Ti2PtNiCu2Al2 (P-4m2), V substituting for Ti, 1 in 8 by PET-OMat-S (machine-learned potential) -> substitution energy 1.06 eV
(100) tetragonal Cu2AuMg surface (I4/mmm), 5.8 Å thick by DFT (PBEsol) -> density of states within about 0.2 eV of the Fermi level 0.337 states/eV per atom
trigonal ordered NiSe0.5S1.5 (P-3m1), two-dimensional crystal, layer count 1 by HSE06+BSE -> binding energy of the lowest direct exciton 0.384 eV, energy of the lowest bright exciton 1.065 eV
TaTi5WCo5 (Imm2) by EAM (force field) -> transverse speed of sound in a polycrystal 2.063 km/s, elastic Debye temperature 282.1 K
(11-20) trigonal ordered In0.25Al0.75P0.5Sb0.5 surface (P3m1), 10.4 Å thick by r2SCAN+D3(BJ)+SOC (remark: doubtful: it includes the strain energy of another functional's geometry) -> surface energy 0.69 J/m2
(10-10) trigonal MoTaAs2 surface (P-3m1), 11.5 Å thick by hybrid DFT (HSE06) -> computed band gap 0.00 eV
monoclinic Ga2Al2Mn3YO12 (C2/m) by DFT (r2SCAN) (remark: not the ground state) -> shear modulus (Hill average) 126.6 GPa, Young's modulus (Hill average) 320.2 GPa, largest spin moment on one atom 3.471 μB, energy of mixing from YMn3Al4O12 and YMn3Ga4O12 in the Im-3 structure 3.761 meV/atom, Poisson's ratio (Hill average) 0.265, longitudinal speed of sound in a polycrystal 8.446 km/s
orthorhombic SnPbZn2K4 (Amm2) by EV93 -> mean electron effective mass 0.60 m_e
rhombohedral Sn2RbCsO3 (R-3m), phosphorus replacing oxygen (P_O), substituted fraction x = 1/12 by CAM-B3LYP -> largest spin moment on one atom 0.208 μB
rhombohedral ThCaI6 (R-3) by DFT (r2SCAN) -> lattice constant a 7.681 Å, lattice constant c 21.25 Å
orthorhombic barium orthosilicate (Pnma), rubidium replacing barium (Rb_Ba) (7-fold site), substituted fraction x = 1/8 by MACE-MPA-0+D3(BJ) (machine-learned potential) -> substitution energy 3.72 eV
CsBr2 (I4/mmm), (110) surface, 13.8 Å film by DFT-LDA -> computed band gap 2.31 eV
cubic GaPtCoMn (F-43m) by PBEsol+DMFT -> computed band gap 0.00 eV
(100) orthorhombic SnNb5 surface (Cmmm), 4.6 Å thick by r2SCAN+SOC -> work function 4.46 eV
rhombohedral PbZrCaSrO6 (R3) by DFT (r2SCAN) -> bulk modulus 138 GPa
Mn2Ga (I4/mmm) by vdW-DF-cx -> density of states within about 0.4 eV of the Fermi level 0.956 states/eV per atom
hexagonal W3Ta2C5 (P-6m2), neutral carbon self-interstitial (C_i), supercell size: 40 atoms, reference: pure elements by DFT (r2SCAN) -> formation energy 0.07 eV
Cd8Zn2S2Te5Se3 (C2) by hybrid DFT (HSE06) -> computed band gap 1.47 eV
monoclinic CdV2Cl6 (C2/m), two-dimensional crystal, layer count 1 by HISS (remark: not the ground state) -> largest spin moment on one atom 2.666 μB
Ba2PoMnO6 (Fm-3m), (110) surface, 8.7 Å film by HSE12 (remark: not the ground state) -> largest spin moment on one atom 3.555 μB
stannite InZn2CuS4 (I-42m), gallium replacing zinc (Ga_Zn), substituted fraction x = 1/8 by MACE-MPA-0 (machine-learned potential) -> substitution energy 0.55 eV
orthorhombic ZnCu2GeS2Se2 (Fmm2), neutral copper-on-sulfur antisite (Cu_S), 40-atom supercell by DFT (r2SCAN) -> mean outward shift of the defect site's first shell of neighbours 0.119 Å, largest shift of a host atom 0.387 Å
tetragonal Pd2Co (I4/mmm) by DFT (PBEsol) -> bulk modulus 208 GPa
(10-10) hexagonal Rh2La surface (P6_3/mmc), 13.9 Å thick by MS-B86bl -> computed band gap 0.00 eV; vs observed: bulk Rh2La (Fd-3m): band gap = 0 eV (a metal, no gap)